Simulation summary

N_O defect in amorphous InGaZnO4 with a low mass density of 5.53 g cm⁻³, where the host O had bonds of 1.90, 2.02, 2.11 and 2.12 Å to Ga, Zn, In and Zn, respectively by DD-PBE0 (remark: a learned potential made the glass; not checked against measurements, and a related check on crystals missed; a single hole may be bound too weakly; one site in one model) -> (0/+) donor level below the conduction band 1.05 eV, (−/0) acceptor level below the conduction band 1.69 eV, (0/+) donor level above the valence band 2.72 eV, (−/0) acceptor level above the valence band 2.09 eV